| Crystal | System | Method | Remark | ¹⁷O isotropic hyperfine coupling constant [MHz] | Principal ¹⁷O HFCC (smallest in magnitude) [MHz] | ¹⁷O HFC tensor principal value of intermediate magnitude [MHz] | Largest-magnitude principal component of the oxygen-17 hyperfine interaction [MHz] |
|---|---|---|---|---|---|---|---|
| a-InGaZnO₄ at a low density of 4.75 g/cm³ | O atom (neighbours In at 2.06 Å (which has 3 O), Ga at 2.12 Å (5 O), In at 2.15 Å (6 O), In at 2.34 Å (5 O); 3.04 Å from the defect) at an O vacancy (charge +1; the missing O was bonded to 1 In, 1 Ga and 1 Zn; nearest metals In at 1.8 Å, Zn at 2.0 Å, Ga at 2.8 Å, In at 3.6 Å and Zn at 4.0 Å) | HSE06 on r²SCAN geometries | not checked against measurements; a learned potential made the glass; this form is never the stable one in HSE06 | -31.0 | -17.8 | -18.1 | -57.1 |